First-principles data

When Nb14S5 (space group Pnma) is calculated with r2SCAN, the average interband ε₂ between 800 and 2500 nm is 61.